Crystal & Space group & Case & Method & ¹⁴N principal hyperfine coupling constant (smallest in magnitude) [MHz] & ¹⁴N principal hyperfine coupling constant (middle by magnitude) [MHz] & A(¹⁴N) principal value (largest in magnitude) [MHz] & Core contribution to A_iso(¹⁴N) [MHz] \\
\hline
2H-aluminum nitride & - & Mo at the Al position, charge -1, spin 2, about C1 symmetry, nucleus: N with 3 Al at 1.82 to 1.84 Å and 1 Mo at 2.18 Å, 2.18 Å from the atom with the most spin & HSE06 & 0.50 & 1.49 & 1.99 & -0.96 \\
h-boron nitride & P6₃/mmc & O–O defect pair (O_N–O_N), at the measured lattice, charge +1, spin 1/2, about Cs symmetry, nucleus: N with 3 B at 1.45 Å, 3.88 Å from the atom with the most spin, mean of 2 alike & HSE06 & 0.59 & 0.60 & 1.15 & -0.04 \\